Compound, Space group, System, Method, Remark, Density of states N(E) averaged over approximately EF ± 0.2 eV [states/eV per atom]
Ta₃CN₂, Amm2, "(010) surface, 18.5 Å thick layer", DFT (LDA), -, 0.353
fcc Ag, -, "(001) surface, 8.2 Å thick layer", revPBE, -, 0.273
ZrTiSe4, P2/m, "sheet, 1 layer", DFT (LDA), doubtful, 0.167
TaMoS₄, Pmmn, "free-standing 2D crystal, 1 layer thick", r2SCAN+rVV10, -, 0.372